First-principles data

Formula; Space group; Case; Theory; Remark; a_iso(²⁷Al) [MHz]; ²⁷Al dipolar hyperfine coupling b (A∥ = a_iso + 2b) [MHz]
α-Al₂O₃; -; C substitutional on O neighboring a Ga substitutional on Al, charge 0, spin 1, about C1 symmetry, nucleus: Al with 5 O at 1.85 to 1.99 Å and 1 C at 1.94 Å, 1.94 Å from the atom with the most spin; r2SCAN on HSE06 geometries; the isotropic part lacks core polarization; 3.34; 3.77
wurtzite AlN; #186; Hf substitutional on Al neighboring a Sc substitutional on Al, charge 0, spin 1/2, about C1 symmetry, nucleus: Al with 4 N at 1.88 to 1.89 Å, 5.32 Å from the atom with the most spin; r2SCAN on HSE06 geometries; the isotropic part lacks core polarization; 19.7; 0.92
HfZrO4; Pc; Al on Hf's site next to Si on Hf's site, polar orthorhombic phase, Hf and Zr in alternate (001) planes, charge 0, spin 1/2, about C1 symmetry, nucleus: Al with 6 O at 1.83 to 2.08 Å, part of the defect, 1.83 Å from the atom with the most spin; PBEsol on HSE06 geometries; "a lower, rearranged state exists; the isotropic part lacks core polarization"; -24.4; 1.28
orthorhombic Si₂N₂O; #36; Al substitutional on Si neighboring an Al substitutional on Si, charge -1, spin 1/2, about C1 symmetry, nucleus: Al with 1 O at 1.70 Å and 3 N at 1.81 to 1.88 Å, part of the defect, 1.88 Å from the atom with the most spin; r2SCAN on HSE06 geometries; the isotropic part lacks core polarization; -24.1; 0.60
cubic diamond (C); -; substitutional Al neighboring substitutional S, charge 0, spin 1/2, about Cs symmetry, nucleus: Al with 6 C at 1.74 to 2.33 Å and 1 S at 2.01 Å, part of the defect, 2.01 Å from the atom with the most spin; PBEsol on HSE06 geometries; the isotropic part lacks core polarization; 5.89; -0.17